Calculated properties

crystal; symmetry; method; free-carrier plasma frequency [eV]; root mean square (RMS) electron velocity on the Fermi surface [×10⁵ m/s]; figure of merit ρ_0λ [×10⁻¹⁶ Ω m²]; lowest plasma frequency ω_p [eV]; maximum Drude plasma frequency [eV]; ρ × λ (best axis) [×10⁻¹⁶ Ω m²]
Mg-Cu-In compound MgCuIn3; P21/c, no. 14; r2SCAN; 6.16; 9.69; 13.5; 5.65; 6.79; 11.6